DFT results

crystal  symmetry  case  functional  remark  result
YAG (Y3Al5O12)  -  interstitial K (K(i))  DD-RSH-CAM  -  closest potassium–oxygen distance, charge state +1 2.19 Å; closest potassium–oxygen distance, charge state 0 2.18 Å
wurtzite BeO  P6_3mc, No. 186  interstitial K (K(i))  DD-RSH-CAM  this charge state isn't settled  closest potassium–oxygen distance, charge state -1 2.10 Å
B-Nb2O5  C2/c, No. 15  interstitial K (K(i))  HSE06 hybrid DFT  -  closest potassium–oxygen distance, charge state +1 2.25 Å; closest potassium–oxygen distance, charge state 0 2.25 Å